With DFT (r2SCAN), we obtain for rhombohedral LuY15Ge16O56 (space group R-3m, rhombohedral) a net magnetic moment μ of 0.00 Bohr magnetons per atom.

Calculations on Cu72AgSi23 (space group P-6m2) with DFT (PBEsol) yield a calculated Eg of 0.00 eV.

With r²SCAN+rVV10, we obtain for a (100) slab of monoclinic Cu2CdGeTe2Se2 (space group C2, monoclinic) a VBM depth below vacuum of 4.90 eV.

With r²SCAN+rVV10, we obtain for tetragonal Y4HfN5 (space group I4/m, tetragonal) a ΔHf of -2.05 eV atom⁻¹.

Calculations on monoclinic SrCaLaBiO6 (space group Pc, monoclinic) with DFT (r2SCAN) yield a calculated Eg of 2.92 eV.

With r²SCAN+rVV10, we obtain for tetragonal ErAgSn2 (space group P4/mmm, tetragonal) a density of 9.42 g/cm3, a formation energy ΔEcp relative to the most competing phases of 44 meV atom⁻¹ and a total DOS at the Fermi energy of 0.39 per eV per atom.

With r²SCAN+U, we obtain for a (001) slab of monoclinic BaV4O8 (space group C2/m, monoclinic) an E_ads(H) on an anion of -0.48 eV.

With r²SCAN+rVV10, we obtain for tetragonal Ag2CuGeSe4 (space group I-42m, tetragonal) a ΔHf of -0.19 eV atom⁻¹.

Calculations on orthorhombic Mg2ZnTe3 (space group Cmc2_1, orthorhombic) with r²SCAN+rVV10 yield a shear modulus of 15 GPa and a Young's modulus of 41 GPa.

Calculations on a (001) slab of tetragonal BaMn2As2 (space group I4/mmm, tetragonal) with BEEF-vdW, on RPBE's structures yield an energy of adsorption Ead of hydrogen at the BEEF-vdW level of 0.84 eV, an energy of adsorption Ead of nitrogen at the BEEF-vdW level of 1.45 eV and an E_ads(H) − E_ads(N) (BEEF-vdW) of -0.61 eV.

Calculations on cubic Pb2Tb2O7 (space group Fd-3m, cubic) with DFT (r2SCAN) yield a shear modulus of 80 GPa and a Young's modulus of 206 GPa.

Calculations on In3GaP4 (space group P-43m) (gap: HSE06, wavelength: 589, thickness: 500) with r²SCAN with independent particles and HSE06's gap, at long wavelengths yield a static refractive index in the independent-particle approximation of 3.02 and an independent-particle birefringence Δn in the long-wavelength limit of 0.000.

Calculations on a (001) slab of monoclinic Cu2CdGeTe3Se (space group Cm, monoclinic) with HSE06, as a correction to r²SCAN yield an electron affinity χ calculated with HSE06 of 4.28 eV and an ionization energy of the lowest-energy surface (HSE06) of 5.01 eV.

With DFT (r2SCAN), we obtain for Mg2CdS3 (space group Fdd2) a density of 3.03 g/cm3, a formation energy ΔEcp relative to the most competing phases of 21 meV atom⁻¹ and a crystal binding energy relative to isolated atoms of 3.59 eV atom⁻¹.

With r²SCAN+rVV10, we obtain for monoclinic Co3O2F4 (space group P2_1/c, monoclinic) a cell volume per atom of 10.5 Å3/atom.

Calculations on cubic La3Ag3As4 (space group I-43d, cubic) with DFT (r2SCAN) yield a cell volume per atom of 23.7 Å3/atom.